Calculated properties

Formula; Space group; Case; Method; Remark; Work function φ [eV]
CrN5Nb4; I4/m; (001) surface plane, film thickness 6.5 Å; DFT-PBEsol; -; 3.58
Nb2O8TiW; Cmmm; (010) surface plane, film thickness 10.3 Å; r²SCAN+rVV10; -; 4.07
VMo4; C2/m; (001) surface, 5.3 Å film; DFT (LDA); -; 4.08
GeRu3Si2; P4/mmm; (110) surface plane, film thickness 8.3 Å; DFT-r2SCAN; -; 4.87
SrCa2Cu9; C2/m; (100) surface, 12.6 Å film; DFT-HSE06; -; 3.16
AuGaZr; P63mc; (11-20) surface plane, film thickness 8.7 Å; AM05; -; 4.23
GaPtSc; Pnma; (010) surface plane, film thickness 8.7 Å; DFT (LDA); -; 4.31
GaRuU; P-62m; (10-10) surface plane, film thickness 17.4 Å; BEEF-vdW; doubtful; 3.59